Calculated properties

hybrid DFT (HSE06) gives BaAgCuO4 (space group Amm2) a calculated least direct gap of 2.80 eV.
HSE06+D3 predicts that AuCOCl (space group Cmcm) has a calculated least direct gap of 4.01 eV, a density of 5.06 g/cm³ and an energy above competing phases of 192 meV/atom.
hybrid DFT (HSE06) gives CeSnCl6 (space group P-31c) a calculated least direct gap of 1.32 eV.
hybrid DFT (HSE06) predicts that CoFe3O6 (space group R3) has a calculated least direct gap of 3.09 eV, a density of 5.56 g/cm³ and an energy above competing phases of 56 meV/atom.
hybrid DFT (HSE06) predicts that CsRb2Bi (space group F-43m) has a calculated least direct gap of 0.92 eV.
hybrid DFT (HSE06) predicts that Li2CuAs (space group F-43m) has a calculated least direct gap of 1.37 eV and a density of 4.78 g/cm³.
hybrid DFT (HSE06) predicts that Fr2NbOF5 (space group I4mm) has a calculated least direct gap of 6.22 eV.
hybrid DFT (HSE06) gives LiNbN2 (space group Pnma) a calculated least direct gap of 2.07 eV.
r2SCAN+U predicts that lithium iron dioxide (LiFeO2) (space group P-4m2) has a calculated least direct gap of 3.44 eV.
DFT (r2SCAN) gives BaAg3(PO4)2 (space group C2/m) a calculated least direct gap of 0.66 eV.
hybrid DFT (HSE06) gives Rb3Ca2F7 (space group I4/mmm) a calculated least direct gap of 8.29 eV.
hybrid DFT (HSE06) gives Cu6I5Br (space group P3m1) a calculated least direct gap of 2.56 eV.
r2SCAN+rVV10 gives RuOF3 (space group I4/m) a calculated least direct gap of 1.05 eV.
hybrid DFT (HSE06) gives CeCdF6 (space group P42/m) a calculated least direct gap of 4.49 eV.
hybrid DFT (HSE06) predicts that PaRuSb (space group F-43m) has a calculated least direct gap of 1.05 eV.
hybrid DFT (HSE06) gives Na4Ag3Cl7 (space group R-3m) a calculated least direct gap of 3.17 eV.